Computed values

Compound; Symmetry; System; Functional; Remark; Result
chromium gallium carbide MAX phase; -; Zr substituting for Ga (Zr_Ga), 12.5% Zr substitution; GGA-PBEsol; -; density of states within about 0.4 eV of the Fermi level 0.841 states/eV per atom
CaVF₅; #15; Cl substituting for F (Cl_F) (site 3 of 3), 1 out of 20; HISS; -; "theoretical widest gap near the Fermi level 4.815 eV; theoretical gap between filled and empty levels 4.815 eV; net spin moment of the cell 8 μB; largest spin moment on one atom 1.648 μB"
Cs2CaCl2I2; I4/mmm; Br substituting for I, 1 in 10; SevenNet-0 (machine-learned potential); -; substitution energy -0.52 eV
Ti3Sn; Pm-3m; In substituting for Sn, 1 in 8; r²SCAN; -; "lattice constant a 4.154 Å; mean distance from the doped site to its 12 nearest neighbours 2.942 Å; change in volume per atom -0.021 %"
In₂Ga₅As₆Sb; #8; neutral Ga self-interstitial (Gaᵢ), 42-site supercell; GGA-PBEsol; -; largest shift of a host atom 0.212 Å
Sc₂Zr₃N₄; #164; Bi substituting for Sc (Bi_Sc), 1 out of 8; HSE06; -; substitution energy 8.07 eV
Hg2NiTeO6; R-3; neutral Hg vacancy, 40-atom cell; GGA-PBEsol; "not the ground state; doubtful: the moment doesn't fit the electron count, so bands are partly filled on this k-mesh"; "density of states within about 0.4 eV of the Fermi level 0.451 states/eV per atom; spin polarisation near the Fermi level -33.78 %; net spin moment of the cell 9.656 μB; largest spin moment on one atom 1.653 μB"
Au₂Al; #69; -; GGA-PBEsol; -; volume 16.1 Å³ per atom